DFT results

r2SCAN ΔSCF gives an O atom (of a hydroxyl; neighbours Ga at 1.92 Å (which has 4 O), In at 2.15 Å (5 O); H at 0.973 Å; 0.97 Å from the defect) at interstitial H (charge +1; as a hydroxyl; nearest metals Ga at 2.6 Å, In at 2.8 Å, Ga at 2.9 Å, Zn at 3.0 Å and Zn at 3.4 Å) in low-density amorphous structure of InGaZnO4 at 4.75 grams per cubic centimetre (remark: a learned potential made the glass; without the cell's charged background, about 0.2 eV higher per unit of positive charge) an O 1s core-level shift (CLS) from the mean O binding energy in the pristine film of 1.99 eV.